Simulation summary

ilmenite-type MgTiO3 by a fit to the RPA's screening (on r2SCAN's bands) → screening wave vector 1.45 Å⁻¹
Ba3SrTa2O9 in P63/mmc, No. 194 by r2SCAN with the gap of HSE06, with independent particles → n_max at 633 nm 1.96
RbYTe2 in P63/mmc by HSE → calculated VBM–CBM gap 2.09 eV
ZnGaPS in R3m, No. 160 by optB86b-vdW → calculated VBM–CBM gap 1.48 eV
In2Te2S in Imm2, temperature: 600, bands: hse06, doping: 19 by Boltzmann transport at a constant relaxation time (r2SCAN's bands fitted to HSE06's, with spin-orbit coupling) → Seebeck coefficient at 600 K and a hole concentration of 10¹⁹ cm⁻³ in the constant relaxation time approximation 351 μV/K, m*_cond (10¹⁹ holes/cm³, 600 K) 0.64 m0, Fermi surface complexity factor at a hole concentration of 10¹⁹ cm⁻³ and 600 K 1.3, maximum p-type power factor at 600 K (τ = 10 fs) 25.6 μW/(cm K²), peak thermoelectric power factor (PF) for holes along the most favourable axis at 600 K with a constant relaxation time of 10 fs 28.1 μW/(cm K²), p-type PF_best/PF_worst at 600 K and the optimal doping for the best axis 1.2
HfPd5 in Cmmm by r²SCAN → mean atomic volume 15.5 Å^3/atom
Ba2SnS3F2 in Pnma, No. 62 by r²SCAN → E_f -2.46 eV atom⁻¹
(2 1 0) Ti2Pt surface in Fd-3m, No. 227 by r²SCAN → specific surface energy 2.28 J/m^2
CuZn2GaS4 in I-42m, No. 121 by DD-r2SCANH with spin-orbit coupling → calculated VBM–CBM gap 2.91 eV
ZnBe3Te4 in I-42m, No. 121 by HSE → calculated E_g (direct) 2.76 eV
AuPb3 in I-42m, No. 121 by r2SCAN+rVV10 → K_0 59 GPa
(1 0 5) Aurivillius-phase BaBi2Nb2O9 surface, another cut by r²SCAN (remark: may be polar) → specific surface energy 1.12 J/m^2